Simulation summary

We ran r²SCAN on Na₄MgIn₃ (P4̄m2, No. 115) and found that its reflectance at 450 nm is 69 %, its reflectance at 550 nm is 66 %, its reflectance at 633 nm is 69 % and its reflectance at 650 nm is 69 %.
When RbNiVS₃ (P2₁/m, No. 11) is calculated with r²SCAN, the net magnetic moment μ is 0.04 μB per atom.